Computed values

We ran DFT-PBEsol on a substitutional Ta impurity at the Mo site in MoW6 [Fmmm] (14.3% Ta) and found that its density of states within about 0.4 eV of the Fermi level is 0.479 states/eV per atom.